Simulation summary

Calculations on the (011) surface of Ag2ZnSiO4 [Pc] (another cut) with DFT (r2SCAN) (remark: may be polar) yield a surface formation energy of 0.69 J m-2.
Calculations on tetragonal Nb<sub>4</sub>CrSi<sub>3</sub>(2 1 1) surface [I4/mcm, No. 140] (spin-unpolarized) with DFT (PBEsol) yield a surface formation energy of 2.73 J m-2.
With DFT (r2SCAN), we obtain for monoclinic LiCa<sub>3</sub>Ga<sub>3</sub>(0 0 1) surface [C2/m, No. 12] a surface formation energy of 0.72 J m-2.
With DFT (r2SCAN), we obtain for monoclinic Ba<sub>6</sub>Y<sub>2</sub>Ga<sub>4</sub>O<sub>15</sub>(1 0 0) surface [P2/c, No. 13] (remark: perhaps lowered by a distortion) a surface formation energy of 0.98 J m-2.